Simulation summary

Compound  Symmetry  Functional  Result
orthorhombic MgIn2Te3  Immm, orthorhombic  PBEsol  ω_log 9.1 meV; λ_L (clean limit) 51 nm; clean-limit coherence length 2415 nm; electron–phonon coupling constant times mean square phonon energy 54 meV²
tetragonal BaRhIrAs2  I-4m2, tetragonal  PBEsol  ω_log 12.1 meV; λ_L (clean limit) 59 nm; clean-limit coherence length 361 nm; superconducting gap anisotropy on the Fermi surface 42 %; electron–phonon coupling constant times mean square phonon energy 125 meV²